Computed values

NaBiMnF6 in P-31c was studied in HSE06, where its calculated band gap equals 4.8 eV. Bi<sub>2</sub>K<sub>8</sub>Se in Immm, #71 was studied in HSE06, where its calculated band gap equals 0.7 eV. Within HSE06, Zn<sub>2</sub>LiCsCl<sub>6</sub> in C2/c, #15 is found to have a calculated band gap of 5.6 eV. GeS<sub>2</sub>O<sub>6</sub> in P2<sub>1</sub>/c, #14 was studied in HSE06, where its calculated band gap equals 5.1 eV. CeLa<sub>2</sub>Cs<sub>2</sub>O<sub>6</sub> in C2/m, #12 was studied in HSE06, where its calculated band gap equals 4.3 eV. SrCa4Cu2N4 in P4/ncc was studied in HSE06, where its calculated band gap equals 1.2 eV. Sr<sub>3</sub>B<sub>2</sub>O<sub>6</sub> in C2/m, #12 was studied in HSE06, where its calculated band gap equals 5.1 eV. Within HSE06, RbKS in Pnma is found to have a calculated band gap of 3.4 eV.